1. nitrogen vacancy near the Si2N2O/Si(001) interface, site in the amorphous Si2N2O film, 2.4 Å off interface 1, CN = 3 (Si): r²SCAN (remark: one site in one model; shallow levels aren't counted; the defect moves or rebonds away from this site) stable charge q for E_V ≤ E_F ≤ E_C of Si 1 e
2. O interstitial near the HfSiO4–Si(001) interface, 7.8 Å into the Si from interface 2, the lower (001) face of Si against HfSiO4, bonded to 2 Si at charge 0: HISS (remark: one site in one model; shallow levels aren't counted) stable charge q for E_V ≤ E_F ≤ E_C of Si 0.00 e
3. interstitial O near the interfaces of the Si(001)/SiO2/ZrO2 stack, 4.7 Å into the amorphous ZrO2 from interface 3, the second interface of SiO2 with ZrO2, bonded to 1 Si + 2 Zr at charge -2: HSE06 (remark: one site in one model; shallow levels aren't counted; includes a wider rearrangement of the stack; the defect moves or rebonds away from this site) stable charge q for E_V ≤ E_F ≤ E_C of Si -2 e
4. Zr on Si's site near the interface of Hf0.5Zr0.5O2/SiO2 on Si(001), 0.6 Å deep in a-Hf0.5Zr0.5O2, measured from interface 3, the 2nd SiO2/Hf0.5Zr0.5O2 interface, 4-fold O-coordinated site: r²SCAN (remark: one site in one model; shallow levels aren't counted) stable charge q for E_V ≤ E_F ≤ E_C of Si 0.00 e
5. Si dangling bond (backed by three O) with added SH near the interface of nitrided SiO2 on Si(001), depth in a-SiO2 = 5.9 Å, relative to interface 1: HISS (remark: one site in one model; shallow levels aren't counted; a lower structure may be missing) stable charge q for E_V ≤ E_F ≤ E_C of Si 0.00 e
6. Si dangling bond (backed by two N and one O) with an added SH near the Si4O5N2/Si(001) interface, depth in a-Si4O5N2 = 4.1 Å, relative to interface 1: HISS (remark: one site in one model; shallow levels aren't counted; a lower structure may be missing) stable charge q for E_V ≤ E_F ≤ E_C of Si 0.00 e
7. H interstitial near the Si3N4–Si(111) interface, 3.1 Å from interface 2 in a-Si3N4, bonded to 2 Si for q = +1 and to 1 Si for q = -1: r²SCAN (remark: one site in one model; shallow levels aren't counted; includes a wider rearrangement of the stack) stable charge q for E_V ≤ E_F ≤ E_C of Si 1 e